- trigonal Cu$_2$Al$_3$ in P$\bar{3}$m1, no. 164, at the r2SCAN equilibrium geometry: hybrid DFT (HSE06) specific Sharvin conductance, (0001) plane 0.552 ×10¹⁵ S/m², specific Sharvin conductance, (10$\bar{1}$0) plane 0.573 ×10¹⁵ S/m², specific Sharvin conductance, (11$\bar{2}$0) plane 0.564 ×10¹⁵ S/m², specific Sharvin conductance, (10$\bar{1}$1) plane 0.565 ×10¹⁵ S/m²
- SiHCl$_3$* → SiHCl$_2$* + Cl* on the Si-terminated tetragonal WSi$_2$(112) surface: rev-vdW-DF2 r(Si···Cl) of the scissile bond in the transition structure 2.20 Å, imaginary frequency of the transition state (magnitude, rigid slab) 58 cm⁻¹, net Bader charge on the adsorbate in the activated complex -0.36 e, change in forward activation energy on including zero-point energy -0.03 eV
- (101) face of alpha-cristobalite SiO$_2$ carrying 4.9 hydroxyls per square nanometre as single silanols, surface O atom (bonded to Si, and to Zr of the adsorbate; 0.3 Å below the adsorbate-free surface's top heavy atom) beside the adsorbed product of the step O-Zr(NMe2)3* → O-ZrH(NMe2)2* + MeN=CH2 (earlier: Zr(NMe2)4 binds at O-H and loses NMe2 as HNMe2), coverage = 0.61/nm2: PBEsol ΔSCF on r2SCAN+rVV10 geometries (remark: its lab check passed, but had no case like this; the product may have lower forms) O 1s core-electron binding energy (CEBE) from the adsorbate-free substrate's vacuum level on a scale anchored to one measured line 536.44 eV, O 1s core-level shift with respect to the substrate line -1.50 eV
- bilayer-stepped 4H-SiC(000$\bar{1}$), otherwise H-saturated, reaction SiCl2(g) → SiCl2* (addition to dangling bonds; the Si atom bridges the two sites) at an atom of a step's edge and the lower terrace's nearest (bare Si and bare C), in-plane supercell area 2.62 nm²: rev-vdW-DF2//r2SCAN+rVV10 (remark: not checked against measurements; one of the step's bonds has already formed) adsorption energy prior to reaction, negative for binding -1.46 eV
- cubic Ag (metallic silver) in Fm$\bar{3}$m, no. 225, freestanding NW (wire axis ∥ [111], D = 1.31 nm), 55 atoms per period: PBEsol on rescaled r2SCAN geometries (remark: this method missed its lab check on elements' work functions) work function Φ 4.29 eV
- cubic ZrN (zirconium(III) nitride) in Fm$\bar{3}$m, no. 225, Mn diffusion via vacancies, replacing nitrogen, with a nitrogen-site vacancy as its partner: RPBE on r2SCAN geometries (remark: not checked against measurements) E$_b$(solute–vacancy), with E$_b$ > 0 for attraction 0.05 eV
- rhombohedral Pd$_7$P$_3$ in R$\bar{3}$, no. 148, at the r2SCAN equilibrium geometry: hybrid DFT (HSE06) ρλ along the a axis at constant λ 24.0 ×10⁻¹⁶ Ω m², product of bulk resistivity and electron mean free path for current along c, with constant mean free path 19.7 ×10⁻¹⁶ Ω m², product of bulk resistivity and electron mean free path ρ$_{0λ}$ (constant λ, conductivity averaged over directions) 22.4 ×10⁻¹⁶ Ω m²
- free pair of neutral aluminum and argon atoms, lowest-energy electronic state found: scalar-relativistic r2SCAN E$_{HOMO}$ at R = 0.125 Å -2.97 eV, E$_{HOMO}$ at R = 0.15 Å -2.76 eV, E$_{HOMO}$ at R = 0.2 Å -2.26 eV, E$_{HOMO}$ at R = 0.25 Å -5.97 eV, E$_{HOMO}$ at R = 0.3 Å -6.56 eV, E$_{HOMO}$ at R = 0.35 Å -6.05 eV
- layered hexagonal (held flat) GaN with In on 8.33% of the cation sites, stress-free, one quasi-random Ga44In4N48 cell: r2SCAN+rVV10 Bader charge of Ga (average) 1.70 e, Bader charge of In (average) 1.65 e, Bader charge of N (average) -1.70 e
- As substituting for Si at the coincidence interface of tetragonal MoSi2(110) with Si-terminated 3C-SiC(111), one solute atom per 0.71 nm², matched at 4:9 surface cells, rotated by 0.1°, SiC strained by -2% and -2.3%: DFT (r2SCAN) (remark: not checked against measurements; an idealized interface, with no sites tried inside the SiC; includes a transfer of charge that parted faces wouldn't have) solute energy on the SiC fracture surface minus that on a substitutional site in bulk MoSi$_2$ -2.23 eV
- Al(N(CH$_3$)$_2$)(C$_2$H$_5$)* → Al(N(CH$_3$)$_2$)* + C$_2$H$_5$* on the Al-terminated Al$_3$Ti(110) surface: optB88-vdW//rev-vdW-DF2 (remark: this method puts whole depositions too far uphill) reaction energy with each species adsorbed separately 0.93 eV
- adsorbate-free (010) face of NiSi (Miller indices referred to the Pnma cell with b shortest), (dimethylamino)trimethylsilane adsorbed, in-plane cell area 1.13 nm²: r2SCAN+rVV10 (remark: not checked against measurements; the slab has a lower form) non-dissociative adsorption energy (negative if bound) -1.54 eV